Calculated properties

- the first transition state in the aqueous cleavage of the Si-Si bond of SiH(NH2)2-SiH3 (a cluster model of silicon-rich nitride) by HF, 3 further explicit waters, etchant at 1 mol/L, associative path; at this point: Si-F forms: ωB97M-V/SMD//B3LYP-D4 Wiberg index of the scissile Si–Si bond to the leaving group 0.96, q_IAO(central Si) 1.08 e, partial charge on the leaving silicon from intrinsic atomic orbital analysis 0.38 e, Wiberg index for the partially formed Si-F bond 0.10
- second transition state in the aqueous cleavage of the Si-Si bond of SiH(OH)-Si on an edge of a ten-atom cage cut from silicon and capped with H, as on a (100) face (a cluster model of silicon) by water (helped by H3PO4), 3 further explicit waters, etchant at 1 mol/L, associative path; at this point: Si-Si breaks: ωB97M-V/SMD//B3LYP-D4 Wiberg index of the scissile Si–Si bond to the leaving group 0.12, q_IAO(central Si) 1.19 e, partial charge on the leaving silicon from intrinsic atomic orbital analysis -0.41 e
- transition state in the aqueous oxidation of the Si-Si bond of Si(SiH3)(OH)2-SiH3 (a cluster model of silicon) by HOCl, 3 further explicit waters, etchant at 1 mol/L, one-step oxidation; at this point: 2 Si-O bonds form, Si-Si breaks, O-Cl breaks and 2 H transfers: ωB97M-V/SMD//B3LYP-D4 Wiberg index of the scissile Si–Si bond to the leaving group 0.86, q_IAO(central Si) 1.10 e, partial charge on the leaving silicon from intrinsic atomic orbital analysis 0.28 e, Wiberg index for the partially formed Si-O bond 0.39
- reaction intermediate of H2O2-driven oxidation of the Si-Si bond of Si(SiH3)(OH)2-SiH3, a molecular cluster model of silicon, in water, 4 further explicit waters, etchant at 1 mol/L, multistep oxidation; at this point: adduct: ωB97M-V/SMD//B3LYP-D4 Wiberg index of the scissile Si–Si bond to the leaving group 0.88, q_IAO(central Si) 1.08 e, partial charge on the leaving silicon from intrinsic atomic orbital analysis 0.29 e
- first intermediate in the aqueous cleavage of the Si-Si bond of Si(OH)F-Si on an edge of a ten-atom cage cut from silicon and capped with H, as on a (100) face (a cluster model of silicon) by HF2⁻ with NH4⁺, 3 further explicit waters, etchant at 1 mol/L, its parts already together, associative path; at this point: adduct: ωB97M-V/SMD//B3LYP-D4 Wiberg index of the scissile Si–Si bond to the leaving group 0.89, q_IAO(central Si) 1.22 e, partial charge on the leaving silicon from intrinsic atomic orbital analysis -0.03 e
- the transition state in the aqueous cleavage of the Si-Si bond of SiH(OSiH3)(SiH3)-SiH3 (a cluster model of silicon's native oxide) by HF with H3O⁺, 3 further explicit waters, etchant at 1 mol/L, its parts already together, direct path with no adduct; at this point: Si-F forms, Si-Si breaks and 4 H transfers: ωB97M-V/SMD//B3LYP-D4 Wiberg index of the scissile Si–Si bond to the leaving group 0.41, q_IAO(central Si) 1.07 e, partial charge on the leaving silicon from intrinsic atomic orbital analysis -0.12 e, Wiberg index for the partially formed Si-F bond 0.47
- the first transition state in the aqueous oxidation of the Si-Si bond of SiH3-SiH3 (a cluster model of silicon) by HO2⁻, 4 further explicit waters, etchant at 1 mol/L, multistep oxidation; at this point: Si-O forms: ωB97M-V/SMD//B3LYP-D4 Wiberg index of the scissile Si–Si bond to the leaving group 0.99, q_IAO(central Si) 0.46 e, partial charge on the leaving silicon from intrinsic atomic orbital analysis 0.36 e, Wiberg index for the partially formed Si-O bond 0.19
- INT1 on the aqueous pathway for NH2O⁻ scission of the Si–Si bond of the silicon model cluster Si(SiH3)2F–SiH3, 3 further explicit waters, etchant at 1 mol/L, associative path; at this point: adduct: ωB97M-V/SMD//B3LYP-D4 Wiberg index of the scissile Si–Si bond to the leaving group 0.97, q_IAO(central Si) 0.53 e, partial charge on the leaving silicon from intrinsic atomic orbital analysis 0.40 e, new-bond Si–O Wiberg index 0.62